DFT results

With SevenNet-l3i5 (machine-learned potential), we obtain for Ti7NiSi8 [Pm] (-1.2% biaxial strain in the (001) plane) an energy difference ΔE with respect to the unstrained lattice of 3.508 meV atom⁻¹ and an average in-plane stress (σxx + σyy)/2 (tensile > 0) of -3.281 GPa.

With CHGNet 0.3.0 (machine-learned potential), we obtain for the scandium lead tantalum oxide ScPb2TaO6 [Pmm2] (+2% biaxial strain in the (001) plane) an energy difference ΔE with respect to the unstrained lattice of 7.462 meV atom⁻¹ and an average in-plane stress (σxx + σyy)/2 (tensile > 0) of 4.141 GPa.

Calculations on MnCoNi2 [Pmmm] (-1.5% uniaxial strain along [001]) with CHGNet 0.3.0 (machine-learned potential) yield an energy difference ΔE with respect to the unstrained lattice of 1.117 meV atom⁻¹ and a tension-positive uniaxial stress of -2.331 GPa.

With SevenNet-l3i5 (machine-learned potential), we obtain for ordered Hf0.4Zr0.6O2 [I4/mmm] (+2.25% biaxial strain in the (001) plane) an energy difference ΔE with respect to the unstrained lattice of 20.29 meV atom⁻¹ and an average in-plane stress (σxx + σyy)/2 (tensile > 0) of 12.88 GPa.